Crystal  Space group  System  Method  Remark  Initial-state contribution to the Sb 3d core-level shift relative to substitutional Sb on the Ge site in charge state +1 [eV]
diamond-cubic germanium  #227  indium–antimony complex (In_Ge–Sb_Ge), at the measured lattice, charge 0, atom: Sb with 3 Ge at 2.60 Å and 1 In at 2.74 Å, part of the defect  r2SCAN ΔSCF  such values missed their lab check, which had only other elements; one k-point can split like atoms by about 0.3 eV  -0.57